First-principles data

r2SCAN on r2SCAN+rVV10 geometries gives an N atom (bonded to C and W, and to Mg of the surface) of intact adsorbed W(NtBu)2(NMe2)2 on clean MgO(100) slab (0.57 nm⁻² coverage) a Bader charge of N (ground state) of -1.21 e, a Bader charge of N (with the core hole, counting its charge) of -1.12 e and an adsorbate's gain of Bader electrons with the core hole (which overstates the charge transfer) of 0.17.